DFT results

We ran r²SCAN+rVV10 on CH3ClN4O4 (space group P2_1/c, No. 14) and found that its shortest H–N bond length is 1.03 Å, its shortest C–H bond length is 1.08 Å, its closest N–N contact distance is 1.28 Å and its shortest Cl–O bond length is 1.44 Å.